First-principles data

With optB88-vdW//rev-vdW-DF2, we obtain for CF3C(O)2CHC(CF3)O adsorbed on Ir(100) (remark: the same calculation in rev-vdW-DF2 missed its lab check) a formation energy (against H2O(g), CH4(g), HF(g) and H2(g)) of 8.43 eV.
Calculations on C2H5 on EtCp-precovered Rh(111) (1.9 EtCp/nm²) (1.57 nm² cell) with rev-vdW-DF2 (remark: this method missed its lab check on clean surfaces) yield a formation energy (against CH4(g) and H2(g)) of 1.06 eV.
With r²SCAN+rVV10//rev-vdW-DF2, we obtain for CH2 adsorbed on the Si-terminated CoSi2(111) surface pre-covered by 5.4 N nm⁻² (1.12 nm² cell) (remark: the same calculation in rev-vdW-DF2 missed its lab check on clean surfaces; the surface itself rearranges; the layer rearranges into a lower form than its reference; may include a further rebuilding of the surface; the layer is metastable) a formation energy (against CH4(g) and H2(g)) of 0.78 eV and a change in adsorption energy from the clean surface (positive if weaker) of 0.02 eV.
With r²SCAN+rVV10//rev-vdW-DF2, we obtain for H(ads) on Mo(321) with an existing CH3 coverage of 7.2 nm⁻² (1.11 nm² cell) (remark: the same calculation in rev-vdW-DF2 missed its lab check on clean surfaces; the search may have missed a lower arrangement of the layer) a formation energy (against H2(g)) of -0.84 eV and a change in adsorption energy from the clean surface (positive if weaker) of 0.06 eV.
With rev-vdW-DF2, we obtain for HCO adsorbed on the (0001) surface of Ru precovered with 1.9 chd per nm² (1.59 nm² cell, chd: 1,3-cyclohexadiene) (remark: this method missed its lab check on clean surfaces; an adsorbed state may be short-lived) a formation energy (against CH4(g), H2O(g) and H2(g)) of 1.14 eV.
With HISS, we obtain for near-interfacial interstitial C in a stack of nitrided SiO2 on the polar faces of 4H-SiC (5.9 Å into the 4H-SiC from interface 1, the Si face, (0001), of 4H-SiC against nitrided SiO2, bonded to 1 C + 2 Si at charge +2, bonded to 1 C + 3 Si at charge -2, Fermi level at the VBM of 4H-SiC, against graphite) (remark: one site in one model; not checked against measurements) a formation energy (charge +2) of 3.66 eV, a formation energy (charge +1) of 4.75 eV and a formation energy (charge 0) of 6.57 eV.
Calculations on interstitial O near the interface of SiO2 on Si(111) (0.7 Å into the Si from interface 2, bonded to 2 Si at charge 0, bonded to 2 Si at charge -2, Fermi level at the VBM of Si, against O2 molecules) with r²SCAN (remark: one site in one model; its rebonding leaves an atom further out short of a bond; its depth differs with its charge; not checked against measurements) yield a formation energy (charge -1) of -0.51 eV and a formation energy (charge -2) of 0.58 eV.
Calculations on CCHCHC adsorbed on Pt(111) with optB88-vdW//rev-vdW-DF2 (remark: the same calculation in rev-vdW-DF2 missed its lab check) yield a formation energy (against CH4(g) and H2(g)) of 4.63 eV.